Calculated properties

the Al3InAs3Sb (11-20) surface (P3m1, No. 156) (6.2 Å film) was studied in LDA, where its CBM depth below vacuum equals 4.50 eV. Within HSE06@PBE, the (010) surface of SiGe2N4 (P21/m) (4.5 Å film) is found to have a CBM depth below vacuum of 5.09 eV. Within r²SCAN, the (11-20) surface of gallium aluminum arsenide GaAl2As3 (P3m1, No. 156) (8.0 Å film) is found to have a CBM depth below vacuum of 4.07 eV. the Pb2SeTe (100) surface (I41/amd, No. 141) (12.6 Å film) was studied in LDA, where its CBM depth below vacuum equals 3.75 eV. Within LDA, the BiBO3 (100) surface (P21/c, No. 14) (12.4 Å film) is found to have a CBM depth below vacuum of 2.56 eV. Within HSE06, the (10-10) surface of sodium lithium niobium selenide NaLiNb2Se4 (P-3m1, No. 164) (6.1 Å film) is found to have a CBM depth below vacuum of 4.30 eV. The (110) surface of indium gallium antimonide InGaSb2 (Pmn21, No. 31) (8.7 Å film) was studied in HSE06, where its CBM depth below vacuum equals 3.97 eV. Within PBEsol, the Cd2PbSTe2 (11-20) surface (P3m1, No. 156) (7.0 Å film) is found to have a CBM depth below vacuum of 3.62 eV. Within r2SCAN+SOC, the (100) surface of RbIn4I5 (I4/m) (10.9 Å film) is found to have a CBM depth below vacuum of 2.56 eV. The (11-20) surface of thallium nickel gallium fluoride TlNiGaF6 (P312, No. 149) (10.4 Å film) was studied in PBEsol, where its CBM depth below vacuum equals 5.18 eV. Within r²SCAN, a nanosheet of WO2Cl2 is found to have a CBM depth below vacuum of 5.79 eV. The (100) surface of silver copper aluminum telluride AgCuAl2Te4 (I-42m, No. 121) (15.2 Å film) was studied in N12, where its CBM depth below vacuum equals 4.22 eV.